PBEsol run on tetragonal Ba₂CuO₄ [I4/mmm] (remark: doubtful: the average over energy may be far from the value at the Fermi level itself, and can even change the other way) finished: density of states within about 0.4 eV of the Fermi level = 0.642 states/eV per atom
PET-MAD-S 1.6 (machine-learned potential) run on B4AlSb2PAs2 [Imm2] finished: shear modulus (Hill average) = 80.35 GPa, Young's modulus (Hill average) = 192.4 GPa, highest zone-centre vibration of the computed cell = 645.2 cm⁻¹, energy of mixing from B4AlP3As2 and B4AlSb3As2 in the Imm2 structure = 12.10 meV/atom, Poisson's ratio (Hill average) = 0.198, Vickers hardness (empirical estimate) = 12.13 GPa